{"compound": "monoclinic ordered Ga0.6Al1.4Se3", "space_group": "No. 9", "method": "r2SCAN meta-GGA", "net moment [μB per atom]": 0.0}
{"compound": "monoclinic Pb4Sn2TaSbO13", "space_group": "No. 4", "system": "(0 1 1) facet", "method": "r2SCAN meta-GGA", "remark": "may be polar", "surface energy [J/m²]": 1.0}
{"compound": "orthorhombic OsGe", "space_group": "No. 62", "method": "r2SCAN meta-GGA", "energy of formation [eV per atom]": 0.1}
{"compound": "rhombohedral MgV2N3", "space_group": "No. 166", "method": "r2SCAN meta-GGA", "energy of formation [eV per atom]": -1.2}
{"compound": "tetragonal TlCdO2", "space_group": "No. 123", "method": "r2SCAN meta-GGA", "contrast of the reflectance between polarisations at 633 nm [points]": 43, "redness a* less yellowness b*": 22}
{"compound": "monoclinic CsReO4", "space_group": "No. 14", "method": "PBE0", "energy of formation [eV per atom]": -1.9, "measured": "CsReO4 (Pnma): formation enthalpy -1076 kJ/mol (298 K)"}
{"compound": "monoclinic CoAl(BO3)2", "space_group": "No. 13", "method": "r2SCAN meta-GGA", "energy of formation [eV per atom]": -2.4}
{"compound": "Dy2Ni2Sn", "space_group": "P4/mbm", "method": "phonons alone in r2SCAN, at 300 K", "mean free path of electrons at 300 K in r2SCAN [nm]": 5.5}
{"compound": "rhombohedral In2TaNbO6", "space_group": "No. 146", "method": "HSE06 hybrid DFT", "energy of formation [eV per atom]": -2.2}
{"compound": "rhombohedral ordered In1.5Al0.5O3", "space_group": "No. 148", "method": "HSE06 hybrid DFT", "calculated band gap [eV]": 3.4}
{"compound": "rhombohedral Fe2IrH6", "space_group": "No. 166", "method": "r2SCAN meta-GGA", "remark": "the magnetic order is undecided", "largest atomic moment [μB]": 2.92, "magnetisation [T]": 1.01, "size of the spin polarisation at Fermi level [%]": 100, "lead of parallel spins over the best other order [meV per magnetic atom]": 1.8}
{"compound": "La2Se3O10", "space_group": "C2/c", "system": "temperature: 300", "method": "Boltzmann equation in PET-MAD, on a structure that the potential relaxed and DFT didn't", "mean lattice thermal conductivity at 300 K by the Boltzmann equation in a learned potential [W/(m K)]": 1.47, "lattice thermal conductivity in its best direction at 300 K by the Boltzmann equation in a learned potential [W/(m K)]": 1.58, "lattice thermal conductivity in its worst direction at 300 K by the Boltzmann equation in a learned potential [W/(m K)]": 1.37, "ratio of the best direction's lattice thermal conductivity to the worst's at 300 K by the Boltzmann equation in a learned potential": 1.15, "mean lattice thermal conductivity with one isotope of each element at 300 K by the Boltzmann equation in a learned potential [W/(m K)]": 1.48, "mean width of the phonons, as a share of their frequency, at 300 K by the Boltzmann equation in a learned potential [%]": 3.16}
{"compound": "trigonal K2PbF6", "space_group": "No. 164", "system": "(02-21) facet", "method": "r2SCAN meta-GGA", "remark": "perhaps lowered by a distortion", "surface energy [J/m²]": 0.2}
{"compound": "monoclinic BaBi2O4", "space_group": "No. 12", "system": "gap: HSE06", "method": "r2SCAN+rVV10 with the gap of HSE06, with independent particles", "thickness for an optical density of 3 at 193 nm [nm]": 88, "film's refractive index n at 193 nm": 2.22, "film's extinction coefficient k at 193 nm": 1.18}
{"compound": "tetragonal ErPtGa5", "space_group": "No. 123", "system": "(1 0 2) facet", "method": "r2SCAN meta-GGA", "work function [eV]": 4.2}
{"compound": "cubic Ca2Si", "space_group": "No. 225", "system": "(1 1 1) facet", "method": "r2SCAN meta-GGA", "surface energy [J/m²]": 0.6}